formula & system & method & remark & result \\
\hline
bare a-InGaZnO₄ surface & surface O atom (bonded to 2 Zn, and to Si of the adsorbate; 0.1 Å above the adsorbate-free surface's top heavy atom) beside reacted SiH2I2 (split into H2ISi (on O) and I (on Zn)), θ = 0.86 nm⁻² & r2SCAN+rVV10 & one small patch, and a learned potential made the glass; other products may be lower & bond length d(O-Zn) 1.96 Å; O–Si bond length to the adsorbate 1.63 Å \\
α-cristobalite SiO2(101) with 4.9 single silanols per nm² & adsorbed product of the step O-Si(nPr)Cl2* + H → O-Si(nPr)Cl* + HCl (earlier: Si(nPr)Cl3 binds at O-H and loses Cl as HCl), coverage 0.61 per nm² & r2SCAN on r2SCAN+rVV10 geometries & the product may have lower forms & adsorbate-induced vacuum level shift relative to the adsorbate-free surface -0.13 eV \\